Calculated properties

Task: estimate the PET-OMat-S (machine-learned potential) result for CoNi3Ru6 (P4mm) (-2.4% biaxial strain in the (001) plane).
Answer: volume 12.4 Å³ per atom

Q: What does PET-OMat-S (machine-learned potential) give for MgMnRh2 (R-3m)?
A: The volume is 14.2 Å³ per atom.

Task: estimate the PBEsol result for Nb5Al2C2N (R-3m).
Answer: volume 13.5 Å³ per atom

Q: What does rVV10 give for C2Cl3N (P2_1/c) (at 1.5 GPa)?
A: The volume is 18.2 Å³ per atom.